{"compound": "gaseous As(SiH3)3⁻", "system": "doublet, anion of: tris(silyl)arsine", "method": "ωB97X-D3(BJ)", "shortest center-to-ligand As-Si distance [Å]": 2.296, "maximum As–Si distance (central atom to ligand) [Å]": 2.802, "smallest angle between two As–Si bonds at the same As atom [deg]": 83, "maximum bond angle θ(Si-As-Si) [deg]": 91}